Computed values

Calculations on the gas-phase dissociation SiMe2F(NHSiMe3) → SiMeF(NHSiMe3) + CH3 with B2GP-PLYP-D3(BJ)//ωB97X-D3(BJ) (remark: not checked against measurements) yield a bond dissociation energy at 0 K of 3.98 eV.
Calculations on the gas-phase dissociation AlMe2(OMe) → AlMe2 + OCH3 with ωB97M-V//ωB97X-D3(BJ) (remark: not checked against measurements) yield a bond dissociation energy at 0 K of 5.04 eV.
Calculations on the loss of one Zn atom from Zn(NiPr2) to give NiPr2 in the gas phase with B2GP-PLYP-D3(BJ)//ωB97X-D3(BJ) (remark: not checked against measurements) yield a bond dissociation energy at 0 K of 0.55 eV.
Calculations on Mn(CO)2 → Mn(CO) + CO (gas phase) with ωB97M-V//ωB97X-D3(BJ) (remark: not checked against measurements; a ligand is only loosely held, with no true bond) yield a bond dissociation energy at 0 K of 0.01 eV.
Calculations on the reaction CHClBr2(g) → CHBr2(g) + Cl(g) with PBE0-D3(BJ)//ωB97X-D3(BJ) (remark: not checked against measurements) yield a bond dissociation energy at 0 K of 3.11 eV.
With B2GP-PLYP-D3(BJ)//ωB97X-D3(BJ), we obtain for La(SH)3 → La(SH)2 + SH (gas phase) (remark: not checked against measurements) a bond dissociation energy at 0 K of 4.00 eV.
With B2GP-PLYP-D3(BJ)//ωB97X-D3(BJ), we obtain for the gas-phase dissociation Hf(NEtMe) → Hf + NEtMe (remark: not checked against measurements; an atom's spin-orbit lowering may be too small) a bond dissociation energy at 0 K of 4.00 eV.
With r²SCAN-D4//ωB97X-D3(BJ), we obtain for the loss of one Mo atom from Mo(CO) to give CO in the gas phase (remark: not checked against measurements) a bond dissociation energy at 0 K of 0.64 eV.